At the r²SCAN level, a (110) slab of cubic ScRh3 in Pm-3m (terminated by 2 Rh over ScRh) shows a workfunction of 4.4 eV.
At the r²SCAN level, a (101) slab of tetragonal NbMo7 in P4/mmm (terminated by a half layer of Mo over 2 Mo and 2 Mo) shows a workfunction of 3.9 eV.